DFT results

Crystal & Symmetry & Case & Theory & Remark & Result & observed \\
\hline
L10 CoNi & P4/mmm & (110) surface, 8.6 Å film & MEAM (force field) & - & γ$_{surf}$ 1.97 J m⁻² & - \\
Sc2O3 & R-3c & (0001) surface, 4.7 Å film & PBE & doubtful: it includes the strain energy of another functional's geometry & γ$_{surf}$ 1.48 J m⁻² & - \\
MgMn$_6$Sn$_3$Ge$_3$ & P$\bar{6}$m2 & - & PET-OMat-S (machine-learned potential) & - & Hill-averaged shear modulus G$_H$ 51.64 GPa; Young's modulus (Voigt–Reuss–Hill average) 131.0 GPa; highest zone-center phonon frequency of the computed cell 295.4 cm-1; energy relative to the composition-weighted average of MgMn$_6$Sn$_6$ and MgMn$_6$Ge$_6$ in their P6/mmm forms 56.32 meV/atom; Poisson's ratio ν$_H$ in the Hill approximation 0.269; polycrystalline longitudinal sound velocity 4.713 km s⁻¹ & - \\
double perovskite Rb$_2$AgSbCl$_6$ & - & - & PBEsol & - & highest zone-center phonon frequency of the computed cell 277.9 cm-1 & - \\
Hf2Ta3C5 & R-3m & O substituting for C (site 2 of 3), 20% O & BLYP & - & mean density of states in a window of roughly ±0.4 eV centred on E$_F$ 0.362 states/eV per atom & - \\
SiGe & R-3m & - & HSE06@PBE & - & theoretical smallest valence-to-conduction band gap at the same k-point 1.126 eV & - \\
MnP-type NiSi(001) surface & - & 5.6 Å thick & r²SCAN & - & workfunction 4.41 eV & NiSi (Pnma): work function 4.84 eV (approximate value) \\
Al3GaB4N4As4 & P-6m2 & - & mBJ & doubtful: the gap is so narrow that the bands may be inverted & directionally averaged hole effective mass (harmonic mean) 0.197 mₑ & - \\
Li$_2$AgIn & F$\bar{4}$3m & neutral lithium antisite on the indium site, 32-atom host supercell, chemical potentials taken from the elemental phases & PBEsol & - & energy of formation 0.78 eV & - \\
PbCdTe$_2$ & R$\bar{3}$m & - & MACE-MPA-0 (machine-learned potential) & - & volume 31.9 Å³ per atom & - \\
O3-NaCoO2 & R-3m & - & LDA & - & theoretical electronic band gap 0.86 eV & - \\
IrTe2 & P-3m1 & - & PBE & - & lattice parameter a 3.984 angstrom; c 5.534 angstrom; mass per unit volume 9.767 g cm⁻³; mean nearest-neighbour distance 2.676 angstrom; shortest nearest-neighbor distance 2.676 angstrom & a = 3.93 Å (CdI2 type), density 10.3 g/cm³ (X-ray density) \\